DFT results

| crystal | symmetry | theory | magnetic moment [μB per atom] |
|---|---|---|---|
| Al5GaY2 | Amm2 | r2SCAN | 0.0 |
| CK2Si | Fd-3m | HSE06 | 0.0 |
| SrCoN | Cmcm | r2SCAN | 0.0 |
| LuNb3O6 | P63/mcm | r2SCANh | 0.0 |